Calculated properties

reaction CHC* → CH* + C* on Ru(0001) precovered with 3.9 CN per nm², 1.02 nm² of surface per periodic cell / RPBE//rev-vdW-DF2 (remark: not checked against measurements) / ΔEr (each adsorbed species calculated separately): 0.00 eV
elementary step CH3CO* + * → CH3C* + O* on Mo(110) / rev-vdW-DF2 (remark: not checked against measurements) / ΔEr (each adsorbed species calculated separately): -1.66 eV